Q: What does SCAN give for the strontium nickel tungsten oxide Sr2NiWO6 (P4/mcc) (remark: not the ground state; doubtful: it includes the strain energy of another functional's geometry)?
A: The energy relative to the I4/m ordering is 109.6 meV atom⁻¹.

Task: estimate the PBE result for the strontium zirconium titanium oxide Sr2ZrTiO6 (P4/mbm).
Answer: energy relative to the I4/m ordering 2.829 meV atom⁻¹

Q: What does PBE give for the strontium zirconium hafnium oxide Sr2ZrHfO6 (P4/mbm)?
A: The energy relative to the I4/m ordering is 0.141 meV atom⁻¹.

Q: What does PET-OMat-S (machine-learned potential) give for Ba2ZrSnO6 (P4/mmm) (P4/mmm order with 33% unlike pairs)?
A: The energy relative to the I4/m ordering is 13.94 meV atom⁻¹.

Task: estimate the PBEsol result for the strontium hafnium tin oxide Sr2HfSnO6 (P4/mcc).
Answer: energy relative to the I4/m ordering 5.400 meV atom⁻¹ and largest normal-mode wavenumber at the simulation cell's Brillouin-zone center 804.7 1/cm

Q: What does PBE give for the strontium ruthenium tin oxide Sr2RuSnO6 (P4/mbm) (remark: doubtful: it includes the strain energy of another functional's geometry)?
A: The energy relative to the I4/m ordering is -26.65 meV atom⁻¹.

Q: What does PBEsol give for the strontium hafnium titanium oxide Sr2HfTiO6 (P4/mcc)?
A: The energy relative to the I4/m ordering is 10.62 meV atom⁻¹.

Task: estimate the rSCAN result for the strontium titanium tin oxide Sr2TiSnO6 (P4/mcc) (remark: doubtful: it includes the strain energy of another functional's geometry).
Answer: energy relative to the I4/m ordering 6.382 meV atom⁻¹

Task: estimate the RPBE result for the lanthanum scandium aluminum oxide La2ScAlO6 (P4/mcc) (remark: doubtful: it includes the strain energy of another functional's geometry).
Answer: energy relative to the I4/m ordering 19.79 meV atom⁻¹